Q: What does ωB97X-D3(BJ) give for the product complex of the gas-phase ligand exchange Hf(CH3)I3 + Al(CH3)3 → Hf(CH3)2I2 + Al(CH3)2I (singlet)?
A: The entropy at 298 K and 1 bar relative to the separated reactants is -194.3 J/(mol K), the Hf-Al distance (additional bond between the two reactants) is 2.81 Å, the Hf-Al Mayer bond order (additional bond between the two reactants) is 0.18, the Hf-C distance (additional bond between the two reactants) is 2.61 Å, the Hf-C Mayer bond order (additional bond between the two reactants) is 0.36 and the total Hirshfeld charge on the first reactant's atoms is -0.07 e.